{"formula": "monoclinic RbCuHfSe3", "sg": "P21/m, no. 11", "xc": "strained cells' stresses (r²SCAN)", "AMSET input longitudinal modulus [GPa]": 63}
{"formula": "tetragonal Ag2ZnSiTe4", "sg": "I-4, no. 82", "xc": "strained cells' stresses (r²SCAN)", "AMSET input longitudinal modulus [GPa]": 70}
{"formula": "alpha-arsenic tritelluride", "xc": "strained cells' stresses (r²SCAN+rVV10)", "AMSET input longitudinal modulus [GPa]": 50}
{"formula": "monoclinic BaSnS2", "sg": "P21/c, no. 14", "xc": "strained cells' stresses (r²SCAN+rVV10)", "AMSET input longitudinal modulus [GPa]": 56}
{"formula": "Ga8As7P", "sg": "F-43m", "xc": "strained cells' stresses (r²SCAN)", "AMSET input longitudinal modulus [GPa]": 139}
{"formula": "alpha-GeSe", "sg": "Pnma", "xc": "strained cells' stresses (r²SCAN+rVV10)", "AMSET input longitudinal modulus [GPa]": 56}
{"formula": "tetradymite-type Bi2Te2Se", "sg": "R-3m", "case": "temperature: 600, bands: hse06, carriers: electrons, doping: 19", "xc": "strained cells' stresses (r²SCAN+rVV10)", "AMSET input longitudinal modulus [GPa]": 54}
{"formula": "defect chalcopyrite zinc indium telluride", "case": "temperature: 600, bands: hse06, carriers: holes, doping: 19", "xc": "strained cells' stresses (r²SCAN)", "AMSET input longitudinal modulus [GPa]": 51}
{"formula": "rhombohedral CsSn2(AsO4)3", "sg": "R-3, no. 148", "case": "temperature: 900, bands: hse06, carriers: holes, doping: 19", "xc": "strained cells' stresses (r²SCAN)", "AMSET input longitudinal modulus [GPa]": 117}
{"formula": "chalcopyrite copper aluminum disulfide", "case": "temperature: 600, carriers: electrons, doping: 19", "xc": "strained cells' stresses (r²SCAN+rVV10)", "AMSET input longitudinal modulus [GPa]": 142}
{"formula": "high-temperature clinoenstatite (magnesium metasilicate)", "sg": "C2/c, no. 15", "xc": "strained cells' stresses (r²SCAN)", "AMSET input longitudinal modulus [GPa]": 215}
{"formula": "HgCd2Te3", "sg": "Cc", "xc": "strained cells' stresses (r²SCAN+rVV10)", "AMSET input longitudinal modulus [GPa]": 61}
{"formula": "cubic ordered In0.125Ga0.875As", "sg": "F-43m, no. 216", "case": "temperature: 600, bands: hse06, carriers: holes, doping: 19", "xc": "strained cells' stresses (r²SCAN)", "AMSET input longitudinal modulus [GPa]": 128}
{"formula": "monoclinic ordered Mg0.8Zn0.2Se", "sg": "P21, no. 4", "case": "temperature: 900, bands: hse06, carriers: electrons, doping: 19", "xc": "strained cells' stresses (r²SCAN+rVV10)", "AMSET input longitudinal modulus [GPa]": 78}
{"formula": "orthorhombic SrCuScTe3", "sg": "Cmcm, no. 63", "xc": "strained cells' stresses (r²SCAN+rVV10)", "AMSET input longitudinal modulus [GPa]": 76}
{"formula": "Rb2Te2", "sg": "P-62m", "xc": "strained cells' stresses (r²SCAN+rVV10)", "AMSET input longitudinal modulus [GPa]": 23}
{"formula": "monoclinic Ca4PBr5", "sg": "C2/m, no. 12", "xc": "strained cells' stresses (r²SCAN)", "AMSET input longitudinal modulus [GPa]": 43}
{"formula": "AlSiCN", "sg": "Pmn21", "case": "temperature: 600, bands: hse06, carriers: holes, doping: 19", "xc": "strained cells' stresses (r²SCAN)", "AMSET input longitudinal modulus [GPa]": 432}
{"formula": "Sc3InS6", "sg": "R3", "xc": "strained cells' stresses (r²SCAN+rVV10)", "AMSET input longitudinal modulus [GPa]": 135}
{"formula": "Cu2MgSnTe4", "sg": "I-42m", "xc": "strained cells' stresses (r²SCAN+rVV10)", "AMSET input longitudinal modulus [GPa]": 76}
{"formula": "KMgBO3", "sg": "P213", "xc": "strained cells' stresses (r²SCAN)", "AMSET input longitudinal modulus [GPa]": 97}
{"formula": "cristobalite-type boron arsenate", "xc": "strained cells' stresses (r²SCAN)", "AMSET input longitudinal modulus [GPa]": 120}
{"formula": "tetragonal Ga2SiTe", "sg": "I-42d, no. 122", "case": "temperature: 300, carriers: electrons, doping: 19", "xc": "strained cells' stresses (r²SCAN+rVV10)", "AMSET input longitudinal modulus [GPa]": 107}
{"formula": "orthorhombic CdGaSbTe", "sg": "Pmn21, no. 31", "case": "temperature: 300, bands: hse06, carriers: electrons, doping: 19", "xc": "strained cells' stresses (r²SCAN+rVV10)", "AMSET input longitudinal modulus [GPa]": 77}
{"formula": "cubic ordered In0.75Ga0.25P", "sg": "P-43m, no. 215", "xc": "strained cells' stresses (r²SCAN)", "AMSET input longitudinal modulus [GPa]": 116}
{"formula": "orthorhombic Tl2P2S6", "sg": "Immm, no. 71", "xc": "strained cells' stresses (r²SCAN+rVV10)", "AMSET input longitudinal modulus [GPa]": 38}
{"formula": "orthorhombic Mg2ZnS3", "sg": "Cmc21, no. 36", "case": "temperature: 600, bands: hse06, carriers: holes, doping: 19", "xc": "strained cells' stresses (r²SCAN+rVV10)", "AMSET input longitudinal modulus [GPa]": 98}
{"formula": "monoclinic AuGaTeSe", "sg": "Cc, no. 9", "xc": "strained cells' stresses (r²SCAN+rVV10)", "AMSET input longitudinal modulus [GPa]": 53}
{"formula": "tetragonal LaTeCl", "sg": "P4/nmm, no. 129", "xc": "strained cells' stresses (r²SCAN+rVV10)", "AMSET input longitudinal modulus [GPa]": 104}
{"formula": "monoclinic Ag2In2SeS3", "sg": "C2, no. 5", "xc": "strained cells' stresses (r²SCAN+rVV10)", "AMSET input longitudinal modulus [GPa]": 75}
{"formula": "orthorhombic tetraindium triselenide (In4Se3)", "sg": "Pnnm, no. 58", "case": "temperature: 600, bands: hse06, carriers: electrons, doping: 19", "xc": "strained cells' stresses (r²SCAN+rVV10)", "AMSET input longitudinal modulus [GPa]": 58}
{"formula": "Bi2PdO4", "sg": "P4/ncc", "xc": "strained cells' stresses (r²SCAN)", "AMSET input longitudinal modulus [GPa]": 85}